Computed values

MACE-MPA-0 (machine-learned potential) predicts that Cu₂PdZn₃ [No. 123] (remark: doubtful: the cell is unstable against strain in DFT) has a C44 of 74.33 GPa and a ν_H of 0.370. DFT (PBEsol) gives BaFeSeO₆ [No. 149] a C44 of 38.51 GPa, a highest spin magnetic moment among all atomic sites of 1.609 Bohr magnetons, a ν_H of 0.308, an isotropic aggregate V_P of 5.866 km s⁻¹, a speed of sound (shear waves, polycrystal) of 3.089 km s⁻¹ and a Debye temperature (elastic) of 433.8 K. MACE-MPA-0 (machine-learned potential) predicts that Hf3MoAl2 [P-3m1] has a C44 of 63.02 GPa, a ν_H of 0.308, an isotropic aggregate V_P of 4.913 km s⁻¹, a speed of sound (shear waves, polycrystal) of 2.588 km s⁻¹ and a Debye temperature (elastic) of 326.8 K. PET-OMat-S (machine-learned potential) gives Zr₄GeC₂S [No. 187] a C44 of 109.7 GPa, a ν_H of 0.238, an isotropic aggregate V_P of 6.498 km s⁻¹, a speed of sound (shear waves, polycrystal) of 3.808 km s⁻¹ and a Debye temperature (elastic) of 497.8 K. PET-OMat-S (machine-learned potential) predicts that KBTiO₄ [No. 82] (remark: doubtful: the cell is unstable against strain in DFT) has a C44 of 10.05 GPa, a ν_H of 0.310, an isotropic aggregate V_P of 5.856 km s⁻¹, a speed of sound (shear waves, polycrystal) of 3.070 km s⁻¹ and a Debye temperature (elastic) of 412.8 K. PET-OMAD-S+D3(BJ) (machine-learned potential) gives B₄PAsSb₂ [No. 160] a C44 of 80.72 GPa, a ν_H of 0.222, a hardness (Vickers, empirical estimate) of 13.06 GPa, an isotropic aggregate V_P of 6.615 km s⁻¹, a speed of sound (shear waves, polycrystal) of 3.956 km s⁻¹ and a Debye temperature (elastic) of 531.5 K. SG4 gives TiVMoCo [F-43m] a C44 of 81.33 GPa, an isotropically averaged Drude plasma energy of 3.216 eV, a ⟨ρλ⟩ (orientational average) of 17.17 10⁻¹⁶ Ω m², a ν_H of 0.297, an isotropic aggregate V_P of 6.611 km s⁻¹ and a speed of sound (shear waves, polycrystal) of 3.551 km s⁻¹. MACE-MPA-0 (machine-learned potential) predicts that MgCd₃Ge₈ [No. 166] has a C44 of 4.77 GPa, an ω_max(Γ) of the simulation cell of 215.3 cm^-1, a mixing enthalpy with respect to R3̄m MgGe₂ and R3̄m CdGe₂ of 3.243 meV per atom, a ν_H of 0.395, an isotropic aggregate V_P of 3.136 km s⁻¹ and a speed of sound (shear waves, polycrystal) of 1.307 km s⁻¹. SevenNet-l3i5 (machine-learned potential) predicts that In₄AlPSb₄ [No. 160] has a C44 of 13.17 GPa, a ν_H of 0.342, a hardness (Vickers, empirical estimate) of 2.178 GPa, an isotropic aggregate V_P of 3.448 km s⁻¹, a speed of sound (shear waves, polycrystal) of 1.690 km s⁻¹ and a Debye temperature (elastic) of 176.1 K. PET-OMat-S (machine-learned potential) gives CaAgGa₃ [No. 119] a C44 of 27.13 GPa, a ν_H of 0.299, an isotropic aggregate V_P of 3.892 km s⁻¹, a speed of sound (shear waves, polycrystal) of 2.085 km s⁻¹ and a Debye temperature (elastic) of 253.0 K. MACE-MPA-0 (machine-learned potential) predicts that Ta₃ZrVN₅ [No. 156] has a C44 of 25.53 GPa, a ν_H of 0.368, an isotropic aggregate V_P of 6.086 km s⁻¹, a speed of sound (shear waves, polycrystal) of 2.780 km s⁻¹ and a Debye temperature (elastic) of 421.8 K. MACE-MPA-0 (machine-learned potential) predicts that LuYInGa [P4mm] (remark: doubtful: it relaxed to a cell whose proportions differ from the given one's by over 8%) has a C44 of 32.56 GPa, a ν_H of 0.353, an isotropic aggregate V_P of 3.373 km s⁻¹, a speed of sound (shear waves, polycrystal) of 1.608 km s⁻¹ and a Debye temperature (elastic) of 185.9 K.